r²SCAN+U predicts that K2Ni2Mo3O12 in P21/c has an effective mass of electrons of 7.60 m0.
r²SCAN predicts that Sr2RhCu6Zn in C2/m has a density of states at the Fermi level of 0.37 per eV per atom.
r²SCAN+U gives Ni3Mn2Ti(PO4)6 in P1 an E_above_hull of 121 meV per atom and a density of 3.55 g/cm^3.
r²SCAN predicts that KAg3Se2 in C2/m has an average K Bader charge of 0.83 e, an average Ag Bader charge of 0.23 e and an average Se Bader charge of -0.76 e.
r²SCAN+rVV10 predicts that C10H7NS in P-1 has an E_above_hull of 214 meV per atom, a cohesive energy (E_coh) of 5.28 eV per atom and a density of 1.41 g/cm^3.
r²SCAN predicts that YIrCu4 in F-43m has an ε_1 at 633 nm of -0.81 and an imaginary part of the dielectric constant at a wavelength of 633 nm of 16.
r²SCAN+rVV10 gives Na2BaCeBr8 in P2/m an electron DOS mass m_de of 31 m0, a N_C (300 K) of 4.4e+21 per cm³, an energy offset of the second conduction band from the first of 0.11 eV, a m_h of 1.5 m0, a valence-band density-of-states effective mass of 3.9 m0 and an effective density of states for holes at room temperature of 1.9e+20 per cm³.
r²SCAN+U+rVV10 predicts that NaMo6Cl13 in P-1 has an elastic shear modulus of 10.3 GPa, a tensile modulus of 25.9 GPa, a Poisson ratio of 0.26, a density of 3.70 g/cm^3, a bulk modulus of 17.2 GPa and an A^U of 1.2.
r²SCAN gives Mo2NiPt in Pmmn a Drude plasma energy ħΩ_p of 4.83 eV, an RMS Fermi velocity of 3.97 ×10⁵ m/s, a resistivity–mean free path product (ρλ) of 9.29 ×10⁻¹⁶ Ω m², a ħω_p,min of 3.35 eV, a largest principal value of ω_p of 6.13 eV and a product of bulk resistivity and mean free path (ρ_0λ) along the optimal axis of 6.68 ×10⁻¹⁶ Ω m².
r²SCAN predicts that Y2RuSi2 in P4/mbm has a main component V_zz of the EFG tensor at Si of 2.29 ×10²¹ V/m² and a η of the EFG at Si of 0.56.
HSE predicts that NbMnFeGe in F-43m has a computed E_gap of 0.00 eV.
r²SCAN gives InSbO4 (indium antimonate) in P21/c an In 5s orbital occupancy per atom of 0.5, a centroid of the occupied In 5s PDOS (E_VBM = 0) of -5.04 eV, an In 5p orbital occupancy per atom of 0.7, a centroid of the occupied In 5p PDOS (E_VBM = 0) of -3.27 eV, a Sb 5s orbital occupancy per atom of 0.7 and a centroid of the occupied Sb 5s PDOS (E_VBM = 0) of -8.17 eV.
r²SCAN+rVV10 gives CsLiGa2I8 in R-3 a main component V_zz of the EFG tensor at Cs of 0.44 ×10²¹ V/m², a η of the EFG at Cs of 0.00, a Cs NQCC (absolute value) of 0.036 MHz, a frequency of the uppermost Cs NQR line of 0.008 MHz, a main component V_zz of the EFG tensor at Li of -0.007 ×10²¹ V/m² and a η of the EFG at Li of 0.00.
r²SCAN+U predicts that NiSbO4 in I41md has a net magnetization of 0.17 μB per atom.
r²SCAN+U predicts that K2UI2Br4 in C2/m has a mean atomic volume of 40.2 A^3/atom.
r²SCAN+rVV10 shifted to the HSE06 gap gives NaOH·H2O in Pbca an a-axis refractive index at 589 nm of 1.48, a refractive index n_b at 589 nm of 1.46 and a refractive index n in the crystallographic c direction at λ = 589 nm of 1.50.
r²SCAN gives Sc2RuGa8 in P4/mmm an elastic stiffness C11 of 174 GPa, an elastic stiffness C12 of 36.0 GPa, an elastic stiffness C13 of 65.4 GPa, an elastic stiffness C33 of 173 GPa, an elastic stiffness C44 of 53.8 GPa and an elastic stiffness C66 of 38.2 GPa.
r²SCAN+rVV10 predicts that Nb3VSe8 in R-3m has an elastic shear modulus of 21.6 GPa, a tensile modulus of 54.5 GPa, a Poisson ratio of 0.26, a density of 5.93 g/cm^3, a bulk modulus of 34.0 GPa and an A^U of 5.3.
r²SCAN predicts that Sb-121 Mossbauer data on Ni2CuSb in I4/mmm has a chemical isomer shift of antimony with respect to InSb of 3.28 mm/s and an eQV_zz(Sb) of 0.00 mm/s.
r²SCAN+rVV10 predicts that Y4CTe2 in C2/m has a mean Y Bader volume of 18.7 Å^3, a mean C Bader volume of 20.4 Å^3 and a mean Te Bader volume of 39.2 Å^3.
r²SCAN gives Sr2Pt6GaGe in C2/m a mean atomic volume of 20.9 A^3/atom.
r²SCAN gives K3La(PO4)2 in P21/m a dE_g/dP of 54.5 meV/GPa, a computed band gap volume deformation potential of -2.98 eV, a computed change in the smallest direct energy gap per unit volumetric strain of -3.08 eV and a bulk modulus of 54.7 GPa.
r²SCAN+rVV10 predicts that Cs2Ga2TeS3 in Cm has an average Cs Bader charge of 0.83 e, an average Ga Bader charge of 1.15 e, an average Te Bader charge of -0.78 e and an average S Bader charge of -1.06 e.
r²SCAN predicts that La2Ag3Au4 in Fmmm has a nearest-neighbour spacing d(Ag–Ag) of 2.75 angstrom, a nearest-neighbour spacing d(Au–Au) of 2.89 angstrom and a shortest La–Au distance of 3.14 angstrom.